Computed values

We ran r2SCAN on NdGdO3 (space group Pna21) and found that its ΔH_f is -3.6 eV/atom.
When KWN2 (space group P4/nmm) is calculated with rev-vdW-DF2, the ΔH_f is -0.5 eV/atom.
We ran vdW-DF-cx on Ag2Te5 (space group R-3m) and found that its ΔH_f is 0.0 eV/atom.
We ran r2SCAN+rVV10 on Zn3In8Sn3N14 (space group P21) and found that its ΔH_f is -0.1 eV/atom.
When MgGaSiN3 (space group Cc) is calculated with r2SCAN, the ΔH_f is -1.1 eV/atom.
We ran r2SCAN+rVV10 on Sn5P12S5 (space group Pm) and found that its ΔH_f is -0.2 eV/atom.
We ran r2SCAN on CuGaTeSe (space group Pmm2) and found that its ΔH_f is -0.4 eV/atom.
We ran r2SCAN+U on LuAlMoO6 (space group Pna2_1) and found that its ΔH_f is -2.9 eV/atom.
When PdTe (space group R3m) is calculated with r2SCAN, the ΔH_f is -0.3 eV/atom. Experimentally, PdTe (kotulskite, P63/mmc) has a formation enthalpy of -37.7 kJ/mol, or -0.195 eV/atom (298.15 K).
When CsCu3O2 (space group P-3m1) is calculated with r2SCAN, the ΔH_f is -0.8 eV/atom.
We ran r2SCAN on Ca2Zr3C2O3 (space group R-3m) and found that its ΔH_f is -2.3 eV/atom.
When HfMoS2 (space group R3m) is calculated with rev-vdW-DF2, the ΔH_f is -0.8 eV/atom.